With RPBE//rev-vdW-DF2, we obtain for the reaction Ru(acac)2(CO)2* → Ru(CH3C(O)CHC(CH2)O)(acac)(CO)2* + H* on Ru(0001) precovered with 1.9 acac per nm² (1.59 nm² cell, acac: acetylacetonate) (remark: the reactant is unbound in this method, so this means little) a reaction barrier measured from the adsorbed reactant of 0.29 eV.